At the PET-OMAD-S (machine-learned potential) level, AgCuHgSiSe4 in I-4, No. 82 shows a volume of 23.5 Å³ per atom.
According to r²SCAN, CdMg3SeTe3 in Amm2 (remark: without LO-TO splitting) has a highest zone-center phonon of 287 cm⁻¹.